DFT results

Zr3GeSi in Cmmm / PBEsol / DOS within ~0.4 eV of E_F 0.702 states/eV per atom
ScSb3Se3Te3 in Cm / TASK / theoretical max. energy gap near E_F 0.750 eV / theoretical gap between the highest occupied and lowest unoccupied levels 0.750 eV
Sr5Pb3F in Fmmm, O-on-F substitution, 1/4 substitution / r2SCAN / a 12.35 Å / b 12.36 Å / c-axis length 15.96 Å / avg. dopant–NN distance (4 neighbors) 2.369 Å / change in average atomic volume 0.298 %
ScCu5 in P6/mmm / optB88-vdW / DOS within ~0.4 eV of E_F 0.593 states/eV per atom